Simulation summary

GGA-PBEsol run on Na2AlO2 (space group R-3m), wavelength: 633, thickness: 10 finished: colour coordinate a* = -12, b* (yellowness/blueness) = 35, chroma C* = 37, fraction of incident solar radiation absorbed by a flat surface = 41 %, visible light transmittance of a film 10 nm thick = 99 %, width of the energy window where the principal components of Re ε differ in sign = 2.34 eV